Hf2GeSi3N8 (Cm) by PBE (remark: doubtful: the cell and its end members may not have kept one structure) -> Ge₃Si₃N₈–Hf₃Si₃N₈ mixing energy (Imm2 endmembers as reference) 69.41 meV atom⁻¹
HfGe₂Si₃N₈ (Cm, no. 8) by LDA (remark: doubtful: the cell and its end members may not have kept one structure) -> Ge₃Si₃N₈–Hf₃Si₃N₈ mixing energy (Imm2 endmembers as reference) 71.49 meV atom⁻¹